Computed values

3C-silicon carbide [F4̄3m], F-for-C substitution, 3C polytype, charge +2, spin 1/2, about C3v symmetry, nucleus: C with 4 Si at 1.87 to 1.89 Å, 3.57 Å from the atom with the most spin, mean of 3 alike
functional: HSE06
remark: probably depends on the cell's size
¹³C hyperfine A-tensor eigenvalue closest to zero: 11.7 MHz
¹³C hyperfine principal value A2 (intermediate in magnitude): 11.9 MHz
largest-magnitude principal component of the carbon-13 HFC tensor: 12.0 MHz
core-polarization contribution to the ¹³C isotropic hyperfine coupling constant: 0.41 MHz